Simulation summary

r2SCAN+rVV10 gives Cs$_{2}$HfBr$_{4}$Cl$_{2}$ [C2/m] a field gradient Vzz (Cs) of 1.47 ×10²¹ V/m², a field gradient's asymmetry (Cs) of 0.98, a quadrupole coupling size (Cs) of 0.122 MHz, a highest NQR line (Cs) of 0.023 MHz, a field gradient Vzz (Hf) of -11.0 ×10²¹ V/m² and a field gradient's asymmetry (Hf) of 0.03.
r2SCAN meta-GGA gives Cs2LiCr(CN)6 [Fm-3m] a field gradient Vzz (C) of -6.15 ×10²¹ V/m², a field gradient's asymmetry (C) of 0.00, a field gradient Vzz (N) of -9.10 ×10²¹ V/m², a field gradient's asymmetry (N) of 0.00, a quadrupole coupling size (N) of 4.50 MHz and a highest NQR line (N) of 3.37 MHz.
r2SCAN+rVV10 gives TlPO$_{2}$F$_{2}$ [Cmcm] a field gradient Vzz (Tl) of 12.4 ×10²¹ V/m², a field gradient's asymmetry (Tl) of 0.58, a field gradient Vzz (P) of -10.3 ×10²¹ V/m², a field gradient's asymmetry (P) of 0.45, a field gradient Vzz (O) of 7.39 ×10²¹ V/m² and a field gradient's asymmetry (O) of 0.19.
r2SCAN meta-GGA predicts that TiW$_{7}$ [Im$\bar{3}$m] has a field gradient Vzz (Ti) of 0.00 ×10²¹ V/m².
r2SCAN meta-GGA predicts that AgAu$_{4}$Zn$_{2}$Si [R$\bar{3}$m] has a field gradient Vzz (Si) of -1.57 ×10²¹ V/m² and a field gradient's asymmetry (Si) of 0.00.
r2SCAN meta-GGA predicts that Na$_{2}$BrF$_{8}$ [C2/m] has a field gradient Vzz (Na) of -1.12 ×10²¹ V/m², a field gradient's asymmetry (Na) of 0.16, a quadrupole coupling size (Na) of 2.81 MHz, a highest NQR line (Na) of 1.41 MHz, a field gradient Vzz (Br) of 1.22 ×10²¹ V/m² and a field gradient's asymmetry (Br) of 0.28.
r2SCAN meta-GGA gives TiVGeC [P$\bar{6}$m2] a field gradient Vzz (Ti) of 1.34 ×10²¹ V/m², a field gradient's asymmetry (Ti) of 0.00, a quadrupole coupling size (Ti) of 7.99 MHz, a highest NQR line (Ti) of 1.71 MHz, a field gradient Vzz (V) of 0.20 ×10²¹ V/m² and a field gradient's asymmetry (V) of 0.00.
r2SCAN meta-GGA predicts that Sc$_{4}$SbP$_{2}$ [Cmcm] has a field gradient Vzz (Sb) of -10.2 ×10²¹ V/m², a field gradient's asymmetry (Sb) of 0.61, a quadrupole coupling size (Sb) of 134 MHz, a highest NQR line (Sb) of 37.9 MHz, a field gradient Vzz (P) of -1.02 ×10²¹ V/m² and a field gradient's asymmetry (P) of 0.15.